When a C atom (bonded to 2 H, and to O and Si of the surface) of intact adsorbed CH2 on α-quartz SiO2(0001) with 9.7 geminal silanols per nm² (coverage 0.70 per nm²) is calculated with r²SCAN ΔSCF on r²SCAN+rVV10 geometries (remark: not checked against measurements; at best metastable, as a reacted form is lower), the C 1s chemical shift referenced to the carbon atom bonded to 4 H in the free CH4 molecule is 0.71 eV, the initial-state part of BE(C 1s) − BE(1s of C bonded to 4 H in CH4 gas) is 2.51 eV and the screening contribution to the C 1s binding energy shift with respect to C bound to 4 H atoms in gaseous CH4 is -1.80 eV.